crystal; symmetry; method; result
La6InBi; P4/mmm; r²SCAN; "electrons per atom (filled shells, In 5p) 2.2; band centre from the Fermi level (filled shells, In 5p) -1.19 eV; electrons per atom (filled shells, Bi 6s) 1.6; band centre from the Fermi level (filled shells, Bi 6s) -11.04 eV; electrons per atom (filled shells, Bi 6p) 3.5; band centre from the Fermi level (filled shells, Bi 6p) -2.77 eV"
brownmillerite GaFeCa₂O₅; -; r2SCAN+U; "shear modulus 64.9 GPa; Young's modulus 169 GPa; Poisson ratio 0.30; density 4.28 g/cm³; hydrostatic bulk modulus 140 GPa; universal anisotropy index 0.05"
Zn₂NiSr₈; C2/m; r2SCAN+rVV10; magnetic moment 0.02 μB per atom
GaRhCoY₂; Imm2; r²SCAN; volume 19.3 Å³ per atom